Simulation summary

Within DFT (r2SCAN), Cu2O2Tl(110) surface (#74) is found to have an adsorption energy of H by r2SCAN of -0.899 eV. BaO6Ru2(10-11) surface (#162) was studied in DFT (r2SCAN), where its adsorption energy of H by r2SCAN equals -0.92 eV, its adsorption energy of CH3 by r2SCAN equals 0.26 eV and its adsorption energy of H less that of CH3 by r2SCAN equals -1.17 eV. PtSr6(010) surface (#62) was studied in DFT (r2SCAN), where its adsorption energy of H by r2SCAN equals -0.755 eV. HfNZr2(010) surface (#36) was studied in DFT (r2SCAN), where its adsorption energy of H by r2SCAN equals -1.20 eV. Within DFT (r2SCAN), Y2Zn3(041) surface (#65) (slab: large) is found to have an adsorption energy of H by r2SCAN of -0.81 eV. Within DFT (r2SCAN), the (001) surface of DyCo2Ge2 (I4/mmm) is found to have an adsorption energy of H by r2SCAN of -0.304 eV, an adsorption energy of CO by r2SCAN of -1.56 eV and an adsorption energy of H less that of CO by r2SCAN of 1.26 eV. Within DFT (r2SCAN), the (210) surface of α-ZrSi (Pnma) is found to have an adsorption energy of H by r2SCAN of -0.25 eV. Within DFT (r2SCAN), AlTcZr2(001) surface (#123) is found to have an adsorption energy of H by r2SCAN of -0.70 eV.